First-principles data

According to HSE06, a La–H defect pair (La_Al–Hᵢ) in corundum (Al₂O₃) (charge 0, spin 1/2, about C1 symmetry, nucleus: O with 4 Al at 1.87 to 1.97 Å and 1 H at 2.02 Å, 2.02 Å from the atom with the most spin) (remark: this charge is never the stable one) has a ¹⁷O A-tensor eigenvalue of smallest magnitude of -32.5 MHz, an intermediate-magnitude principal value of the ¹⁷O hyperfine tensor of -32.6 MHz, a ¹⁷O HFC principal value Aii (greatest in magnitude) of -63.5 MHz and a core-polarization contribution to the ¹⁷O isotropic hyperfine coupling constant of 7.68 MHz.

At the r2SCAN level, Cl on C's site next to Sc on Si's site in 4H-SiC (space group P63mc) (in its lowest form at each charge) (remark: not checked against measurements) shows a (+1/0) charge transition level above the VBM of 2.21 eV, a linear pressure coefficient of ε(+1/0) − E_VBM of 8 meV/GPa and a shift per unit pressure of the (+1/0) trap depth measured from the conduction band edge, EC − ET of -5 meV/GPa.